DFT results

Formula & Symmetry & System & Method & Remark & Result & experiment \\
\hline
TlTi5S8 & C2/m & +2.4% biaxial strain in the (001) plane, other dimensions held & DFT-r2SCAN & - & mean nearest-neighbor separation 2.513 Å; d_min(S–first shell) 2.406 Å; longest center-to-vertex distance in the S coordination polyhedron 2.563 Å & - \\
B2NP & #187 & under 4 GPa pressure & r2SCAN+D3(BJ) & - & calculated direct gap Eg,dir 0.528 eV & - \\
LaPbAlNbO6 & #216 & - & MACE-MPA-0 (machine-learned potential) & - & formation energy per atom -2.69 eV atom⁻¹ & - \\
rutile GeO2 & - & under 9 GPa pressure & TPSS & - & lowest optical phonon frequency at Γ (imaginary shown as negative) 121.7 cm⁻¹ & - \\
TaW3S8 & #8 & - & r2SCAN+rVV10 & doubtful & density of electronic states g(E) within roughly 0.4 eV on either side of the Fermi level 0.217 states/eV per atom & - \\
MoTi & #221 & in the NbTi lattice & PET-OMAD-S (machine-learned potential) & - & bulk modulus 118 GPa & - \\
TiMoHf2 & #225 & - & DFT-r2SCAN & - & density of electronic states g(E) within roughly 0.2 eV on either side of the Fermi level 1.813 states/eV per atom; Fermi-surface average of vF 3.263 10⁵ m/s; largest on-site spin moment 0.000 μB & - \\
LaAl4 & #139 & in the SrAl4 lattice & RPBE & without LO-TO splitting & highest Γ-point phonon frequency 343 cm⁻¹ & - \\
WMoS4 & - & sheet, +1.5% biaxial strain in its plane & Stillinger-Weber (force field) & - & strain-induced change in total energy 5.556 meV atom⁻¹; average in-plane stress (tensile positive) 2.022 N/m & - \\
HfZrO4 & #119 & - & DFT-PBEsol & - & static dielectric constant 14.1 & Hf0.5Zr0.5O2 (alloy, Pca21): static permittivity = 33.66 (at 100 kHz, 12 nm ALD ferroelectric film between TiN electrodes, annealed at 500 °C, from butterfly-shaped voltage sweep, capacitance-voltage) \\
Ti4CN3 & #65 & under biaxial strain of +1% in the (100) plane & SevenNet-l3i5 (machine-learned potential) & - & strain-induced change in total energy 3.211 meV atom⁻¹; average in-plane stress (tensile positive) 5.222 GPa & - \\
Ge & - & - & DFT-HSE06 & - & calculated direct gap Eg,dir 0.790 eV & - \\